Computed values

PET-OMat-S (machine-learned potential) gives CoPt$_3$Ni$_4$ (#44) a softest optical mode frequency at q = 0 (negative if unstable) of 90.49 cm^-1.
GGA-PBEsol predicts that Zn5Se4Te (I4/mmm) has a softest optical mode frequency at q = 0 (negative if unstable) of -31.55 cm^-1, a reflectance R at λ = 589 nm of 36.27 %, a 589 nm refractive index of 3.922, an optical constant k at λ = 589 nm of 0.626, a 193 nm refractive index of 1.119 and an optical constant k at λ = 193 nm of 1.983.
PET-OMAD-S (machine-learned potential) gives PtPdTe$_3$Se (#156) a softest optical mode frequency at q = 0 (negative if unstable) of 38.68 cm^-1.
PET-OMAD-S (machine-learned potential) predicts that Zr4MoN4 (I4/m) has a softest optical mode frequency at q = 0 (negative if unstable) of 121.5 cm^-1.
PET-OMat-S (machine-learned potential) predicts that Cr3SnO8 (P2) has a softest optical mode frequency at q = 0 (negative if unstable) of 159.4 cm^-1.
DFT-LDA gives CoAgCu$_2$ (#10) a softest optical mode frequency at q = 0 (negative if unstable) of 86.81 cm^-1.
WC gives LiCrTe2 (P-3m1) a softest optical mode frequency at q = 0 (negative if unstable) of 113.9 cm^-1.
GGA-PBEsol gives Hf$_4$Pt$_3$Au (#6) a softest optical mode frequency at q = 0 (negative if unstable) of 60.29 cm^-1.
MACE-MPA-0 (machine-learned potential) gives Ru$_2$CuAl$_6$ (#71) a softest optical mode frequency at q = 0 (negative if unstable) of 103.6 cm^-1.
rVV10 predicts that TaCo$_2$ (#227) has a softest optical mode frequency at q = 0 (negative if unstable) of -48.56 cm^-1.
EAM (force field) predicts that FeCo$_3$Pd$_4$Ni$_6$ (#6) has a softest optical mode frequency at q = 0 (negative if unstable) of 46.89 cm^-1.
MACE-MPA-0 (machine-learned potential) gives ordered Ba$_{1.5}$Sr$_{0.5}$PdO$_3$ (#5) a softest optical mode frequency at q = 0 (negative if unstable) of 37.75 cm^-1.
DFT-LDA predicts that CS14 (R-3m) (at 6 GPa) has a softest optical mode frequency at q = 0 (negative if unstable) of 51.66 cm^-1.
r²SCAN predicts that ordered In$_{0.5}$Ga$_{0.5}$P (#156) has a softest optical mode frequency at q = 0 (negative if unstable) of 68.97 cm^-1.
SevenNet-l3i5 (machine-learned potential) gives Ti$_2$Cr$_2$C$_3$ (#12) a softest optical mode frequency at q = 0 (negative if unstable) of 186.2 cm^-1.
GGA-PBEsol predicts that NbNi (Pmma) has a softest optical mode frequency at q = 0 (negative if unstable) of 34.36 cm^-1.